Within HSE06, Ba2SnGe (Amm2, No. 38) (remark: without LO-TO splitting) is found to have a highest-frequency Γ mode without LO–TO splitting of 165 cm^-1.
Within r2SCAN, Cd2Zn4S2TeSe3 (C2) is found to have a mean atomic volume of 24.5 A^3/atom.
ScTaN2O (Pmc21) was studied in r²SCAN+D3(BJ)-ATM, where its average ε∞ equals 7.888 and its long-wavelength refractive index n∞ averaged over polarisation directions equals 2.808.
Within r2SCAN, NaAgLiRhH6 (F-43m, No. 216) is found to have an average ε∞ of 5.042, a long-wavelength refractive index n∞ averaged over polarisation directions of 2.245 and a birefringence (ne − no) of 0.000.
Within TM, MnFePdGa (F-43m) is found to have a mean atomic volume of 12.8 A^3/atom.
Within PET-OMat-S (machine-learned potential), CoAl (Pmmn, No. 59) (remark: without LO-TO splitting) is found to have a highest-frequency Γ mode without LO–TO splitting of 367 cm^-1.
Sr3Y2Ag2O5Se2 (I4/mmm, No. 139) was studied in DD-RSH-CAM, where its calculated VBM–CBM gap equals 2.81 eV.
V2Fe (Cmcm, No. 63) (lattice parameters set to Ti2Fe values) was studied in PBEsol, where its N(E) within ~0.2 eV of EF equals 1.155 states/eV per atom, its near-EF spin polarization equals 40.86 % and its maximum spin magnetic moment on a single atom equals 1.217 μ_B.
Hf2Ru (P4/mmm, No. 123) was studied in LDA+SOC, where its N(E) within ~0.2 eV of EF equals 0.702 states/eV per atom.
Within r2SCAN, Ag2SrI4 (C2/m, No. 12) (remark: without LO-TO splitting) is found to have a highest-frequency Γ mode without LO–TO splitting of 132 cm^-1.
Within vdW-DF3-opt1, Ag2Si (P4/nmm, No. 129) is found to have a N(E) within ~0.2 eV of EF of 0.396 states/eV per atom.
Within r²SCAN+rVV10, TlPbFCl2 (P2_1/m, No. 11) is found to have an electron band mass of 0.57 m₀.